DFT results

- rhombohedral Ca₃RuO₆ [R3̄], N_O (site 2 of 2), 1 of 24 replaced: HSE06 calculated gap between filled and empty levels 1.014 eV, net spin moment of the cell 7 μB, largest spin moment on one atom 1.441 μB